First-principles data

Compound, Space group, Case, Functional, Remark, Result
Au4Fe15AlZr4, No. 160, -, HSE06, -, density of states N(E) averaged over approximately EF ± 0.4 eV 0.431 states/eV per atom; spin polarization P close to the Fermi level -22.43 %; maximum spin magnetic moment on a single atom 3.030 μB
Ni2InBiO6, No. 146, "tin substitutional on bismuth (Sn_Bi), 1 in every 4 substituted", PBEsol, -, density of states N(E) averaged over approximately EF ± 0.4 eV 0.406 states/eV per atom; spin polarization P close to the Fermi level -4.88 %; net spin magnetization integrated over the cell 1.926 μB; maximum spin magnetic moment on a single atom 1.239 μB
hcp silver, -, -, PBEsol, -, density of states N(E) averaged over approximately EF ± 0.4 eV 0.291 states/eV per atom
Ta2GaC MAX phase, P63/mmc, "Mn substituting for Ga, 1 in 8", HSE06, -, density of states N(E) averaged over approximately EF ± 0.4 eV 0.293 states/eV per atom; spin polarization P close to the Fermi level -1.44 %; net spin magnetization integrated over the cell 3.786 μB; maximum spin magnetic moment on a single atom 4.354 μB
Pt2Co2SiGe, P4mm, "Ni substituting for Co, 6.25% Ni", r²SCAN+rVV10, -, density of states N(E) averaged over approximately EF ± 0.4 eV 0.504 states/eV per atom; spin polarization P close to the Fermi level -50.37 %; net spin magnetization integrated over the cell 11.9 μB; maximum spin magnetic moment on a single atom 1.399 μB
Rh3Ta, No. 166, -, r2SCAN, -, density of states N(E) averaged over approximately EF ± 0.4 eV 0.559 states/eV per atom; shear modulus (VRH average) 169.9 GPa; polycrystalline Young's modulus (Hill) 425.7 GPa; polycrystalline Poisson's ratio ν (Hill average) 0.253; longitudinal sound speed in the polycrystalline material 6.036 km s⁻¹; polycrystalline transverse sound velocity 3.472 km s⁻¹
Pd2PtRu3Si3, No. 6, "lead substitutional on platinum (Pb_Pt), 1 in every 4 substituted", HSE12s, -, density of states N(E) averaged over approximately EF ± 0.4 eV 0.422 states/eV per atom
ZnCaGe, No. 194, -, PBEsol, -, density of states N(E) averaged over approximately EF ± 0.4 eV 0.227 states/eV per atom
WSn3S5Se3, Cm, -, rev-vdW-DF2, -, density of states N(E) averaged over approximately EF ± 0.4 eV 0.410 states/eV per atom
CoMg15, No. 187, -, r²SCAN+rVV10, "doubtful: the run may have ended in a false, metastable or unconverged electronic or spin state", density of states N(E) averaged over approximately EF ± 0.4 eV 0.405 states/eV per atom; spin polarization P close to the Fermi level -19.60 %; maximum spin magnetic moment on a single atom 1.826 μB
Al4CuRh3La2, No. 115, "silver substitutional on rhodium (Ag_Rh) (4-fold site), 1 in every 12 substituted", HSE12s, -, density of states N(E) averaged over approximately EF ± 0.4 eV 0.605 states/eV per atom
SnGa3La4, No. 25, "zinc substitutional on gallium (Zn_Ga) (site 1 of 3), 1 in every 12 substituted", HSE06, -, density of states N(E) averaged over approximately EF ± 0.4 eV 0.743 states/eV per atom
ZrHfIBr3Cl2, No. 1, -, rev-vdW-DF2, doubtful, density of states N(E) averaged over approximately EF ± 0.4 eV 0.566 states/eV per atom; alloy formation enthalpy from the C2 parent compounds HfZrI4Cl2 and HfZrBr4Cl2 0.951 meV/atom
In6Rh, No. 123, "zinc substitutional on indium (Zn_In) (site 1 of 3), dopant: Zn, 4.17%", PBEsol, -, density of states N(E) averaged over approximately EF ± 0.4 eV 0.434 states/eV per atom
BaNb4O6, P4/mmm, -, LDA, -, density of states N(E) averaged over approximately EF ± 0.4 eV 0.283 states/eV per atom
Al4Ba2Si3Ge, No. 21, "antimony substitutional on silicon (Sb_Si) (5-fold site), 1 in every 9 substituted", PBEsol, -, density of states N(E) averaged over approximately EF ± 0.4 eV 0.382 states/eV per atom